Q: What does r2SCAN give for Ru5VSc2B2 [No. 127]?
A: The Bader volume averaged over Sc sites is 9.6 Å^3, the Bader volume averaged over V sites is 9.6 Å^3, the Bader volume averaged over Ru sites is 17.1 Å^3 and the Bader volume averaged over B sites is 7.8 Å^3.

Task: estimate the r²SCAN+rVV10 result for C26H19N3O6 [No. 5].
Answer: Bader volume averaged over C sites 9.6 Å^3, Bader volume averaged over H sites 5.9 Å^3, Bader volume averaged over O sites 17.9 Å^3 and Bader volume averaged over N sites 13.5 Å^3

Q: What does r²SCAN+rVV10 give for ReK2OCl5 [No. 62]?
A: The Bader volume averaged over K sites is 20.5 Å^3, the Bader volume averaged over Re sites is 12.5 Å^3, the Bader volume averaged over O sites is 16.7 Å^3 and the Bader volume averaged over Cl sites is 28.8 Å^3.

Task: estimate the r2SCAN result for Ru2K3RbO8 [No. 164].
Answer: Bader volume averaged over Rb sites 24.6 Å^3, Bader volume averaged over K sites 22.0 Å^3, Bader volume averaged over Ru sites 12.8 Å^3 and Bader volume averaged over O sites 19.4 Å^3

Q: What does r2SCAN give for CaPd2GeSi [P4/nmm]?
A: The Bader volume averaged over Ca sites is 13.5 Å^3, the Bader volume averaged over Pd sites is 21.4 Å^3, the Bader volume averaged over Ge sites is 18.4 Å^3 and the Bader volume averaged over Si sites is 15.8 Å^3.

Q: What does r2SCAN give for IrPdCuS4 [No. 74]?
A: The Bader volume averaged over Cu sites is 14.3 Å^3, the Bader volume averaged over Pd sites is 13.9 Å^3, the Bader volume averaged over Ir sites is 15.2 Å^3 and the Bader volume averaged over S sites is 19.5 Å^3.

Task: estimate the r2SCAN result for AgBaLiSiS4 [No. 82].
Answer: Bader volume averaged over Li sites 3.9 Å^3, Bader volume averaged over Ag sites 22.4 Å^3, Bader volume averaged over Ba sites 26.1 Å^3, Bader volume averaged over Si sites 5.6 Å^3 and Bader volume averaged over S sites 30.4 Å^3

Q: What does r2SCAN give for AuCuLa6 [No. 139]?
A: The Bader volume averaged over La sites is 32.5 Å^3, the Bader volume averaged over Cu sites is 26.9 Å^3 and the Bader volume averaged over Au sites is 33.2 Å^3.

Task: estimate the r2SCAN result for Pt6TiHf [No. 123].
Answer: Bader volume averaged over Hf sites 11.3 Å^3, Bader volume averaged over Ti sites 8.9 Å^3 and Bader volume averaged over Pt sites 17.4 Å^3

Task: estimate the r2SCAN result for ZnMn3C2 [No. 194].
Answer: Bader volume averaged over Mn sites 9.3 Å^3, Bader volume averaged over Zn sites 15.7 Å^3 and Bader volume averaged over C sites 9.6 Å^3

Task: estimate the r²SCAN+rVV10 result for OsBr4 [No. 61].
Answer: Bader volume averaged over Os sites 15.5 Å^3 and Bader volume averaged over Br sites 30.7 Å^3

Q: What does r²SCAN+rVV10 give for C10H5IO3 [No. 2]?
A: The Bader volume averaged over C sites is 9.2 Å^3, the Bader volume averaged over H sites is 6.0 Å^3, the Bader volume averaged over O sites is 16.6 Å^3 and the Bader volume averaged over I sites is 41.8 Å^3.

Task: estimate the r2SCAN result for Rh3TbC [No. 221].
Answer: Bader volume averaged over Tb sites 14.5 Å^3, Bader volume averaged over Rh sites 16.4 Å^3 and Bader volume averaged over C sites 7.7 Å^3

Q: What does r2SCAN give for Zr3YF15 [No. 2]?
A: The Bader volume averaged over Y sites is 11.5 Å^3, the Bader volume averaged over Zr sites is 9.5 Å^3 and the Bader volume averaged over F sites is 14.0 Å^3.

Task: estimate the r2SCAN result for AmAl3LaO7 [No. 4].
Answer: Bader volume averaged over La sites 18.6 Å^3, Bader volume averaged over Al sites 3.5 Å^3, Bader volume averaged over Am sites 21.4 Å^3 and Bader volume averaged over O sites 16.1 Å^3

Task: estimate the r²SCAN+U result for NiHg2PoO6 [No. 148].
Answer: Bader volume averaged over Hg sites 17.4 Å^3, Bader volume averaged over Ni sites 8.7 Å^3, Bader volume averaged over Po sites 11.8 Å^3 and Bader volume averaged over O sites 11.7 Å^3

Task: estimate the r²SCAN+rVV10 result for SnPaBr6 [No. 12].
Answer: Bader volume averaged over Pa sites 20.8 Å^3, Bader volume averaged over Sn sites 23.2 Å^3 and Bader volume averaged over Br sites 39.5 Å^3

Q: What does r2SCAN give for Ra2Cu2O3 [C2/m]?
A: The Bader volume averaged over Ra sites is 31.7 Å^3, the Bader volume averaged over Cu sites is 22.5 Å^3 and the Bader volume averaged over O sites is 16.8 Å^3.

Q: What does r²SCAN+U give for CoRb2F6 [No. 225]?
A: The Bader volume averaged over Rb sites is 24.6 Å^3, the Bader volume averaged over Co sites is 6.1 Å^3 and the Bader volume averaged over F sites is 15.1 Å^3.

Q: What does r2SCAN give for AlY4La [No. 123]?
A: The Bader volume averaged over La sites is 38.7 Å^3, the Bader volume averaged over Y sites is 28.3 Å^3 and the Bader volume averaged over Al sites is 34.6 Å^3.

Q: What does r2SCAN give for Al3CoNb2 [No. 194]?
A: The Bader volume averaged over Nb sites is 17.0 Å^3, the Bader volume averaged over Co sites is 22.3 Å^3 and the Bader volume averaged over Al sites is 10.8 Å^3.

Task: estimate the r2SCAN result for Al6Cu5Y3 [No. 59].
Answer: Bader volume averaged over Y sites 15.5 Å^3, Bader volume averaged over Cu sites 22.4 Å^3 and Bader volume averaged over Al sites 13.5 Å^3

Q: What does r2SCAN give for CuNi9Ti2 [No. 123]?
A: The Bader volume averaged over Ti sites is 8.8 Å^3, the Bader volume averaged over Ni sites is 11.8 Å^3 and the Bader volume averaged over Cu sites is 10.7 Å^3.

Q: What does r2SCAN give for InHgSr3 [No. 63]?
A: The Bader volume averaged over Sr sites is 27.0 Å^3, the Bader volume averaged over Hg sites is 50.2 Å^3 and the Bader volume averaged over In sites is 54.6 Å^3.

Task: estimate the r2SCAN result for Th6C3N2H [No. 12].
Answer: Bader volume averaged over Th sites 21.8 Å^3, Bader volume averaged over C sites 16.7 Å^3, Bader volume averaged over N sites 14.6 Å^3 and Bader volume averaged over H sites 9.1 Å^3

Q: What does r2SCAN give for ZnIr2RuMg2Y3 [No. 38]?
A: The Bader volume averaged over Y sites is 15.5 Å^3, the Bader volume averaged over Mg sites is 6.7 Å^3, the Bader volume averaged over Ru sites is 34.2 Å^3, the Bader volume averaged over Ir sites is 33.8 Å^3 and the Bader volume averaged over Zn sites is 16.8 Å^3.

Q: What does r2SCAN give for Mo4BeB3 [Pmm2]?
A: The Bader volume averaged over Mo sites is 13.6 Å^3, the Bader volume averaged over Be sites is 2.5 Å^3 and the Bader volume averaged over B sites is 9.2 Å^3.

Task: estimate the r2SCAN result for NaLiRuCl6 [P-31c].
Answer: Bader volume averaged over Na sites 9.6 Å^3, Bader volume averaged over Li sites 3.6 Å^3, Bader volume averaged over Ru sites 12.5 Å^3 and Bader volume averaged over Cl sites 30.1 Å^3

Task: estimate the r2SCAN result for Mg14AlSi [P-6m2].
Answer: Bader volume averaged over Mg sites 11.6 Å^3, Bader volume averaged over Al sites 54.6 Å^3 and Bader volume averaged over Si sites 46.0 Å^3

Q: What does r²SCAN+U give for VW3(PO4)6 [P1]?
A: The Bader volume averaged over V sites is 7.8 Å^3, the Bader volume averaged over W sites is 9.6 Å^3, the Bader volume averaged over P sites is 2.8 Å^3 and the Bader volume averaged over O sites is 16.0 Å^3.

Q: What does r2SCAN give for Zn23Tm6 [No. 225]?
A: The Bader volume averaged over Tm sites is 17.8 Å^3 and the Bader volume averaged over Zn sites is 16.2 Å^3.

Q: What does r2SCAN give for Al2ZnRh [No. 119]?
A: The Bader volume averaged over Rh sites is 24.4 Å^3, the Bader volume averaged over Zn sites is 14.5 Å^3 and the Bader volume averaged over Al sites is 8.3 Å^3.